## monoclinic HfO2 [P21/c], Br on O's site, on the O site with 3 Hf neighbours at a mean 2.08 Å, net spin 0 μB at charge +5 and 1 μB at charge +4
r2SCAN results
remark: it has rearranged away from the named sites; one charge is never the lowest (negative U); an unsure charge correction; one charge would lose its carrier to a band; the host also self-traps holes; such barriers missed their lab check, and real ones can be far lower
classical hole capture barrier at charge +4 from the configuration coordinate diagram: 0.82 eV

## β-Si<sub>3</sub>N<sub>4</sub>, selenium-on-nitrogen substitution (Se<sub>N</sub>), on N bonded to 3 Si at 1.73 Å on average, magnetization 1 μB per cell at charge 0 and 0 μB per cell at charge -1
HISS results
remark: one charge is never the lowest (negative U); from an extrapolated curve; such barriers missed their lab check, and real ones can be far lower
classical hole capture barrier at charge -1 from the configuration coordinate diagram: 2.21 eV